compound  system  method  max. Hirshfeld spin on one terminal O atom at the central Te  Hirshfeld fragment spin population ρ_spin of the hydroxo ligand
gaseous TeO2(OH)  name: hydroxodioxotellurium  ωB97X-D3(BJ)  0.90  0.00